Crystal	Symmetry	Case	Functional	Remark	Result
Cr10WMo	P-1	-	PET-OMat-S (machine-learned potential)	without LO-TO splitting	highest optical phonon frequency at Γ 336 cm^-1
Ti5Se4	I4/m	-	PBEsol	-	B_0 94 GPa
Al3In2PAs4	Imm2	+1% biaxial strain in the (001) plane	WC	-	computed band gap 0.98 eV
C6H16ClIN2Zn	C2/c	-	rVV10	without LO-TO splitting	highest optical phonon frequency at Γ 3065 cm^-1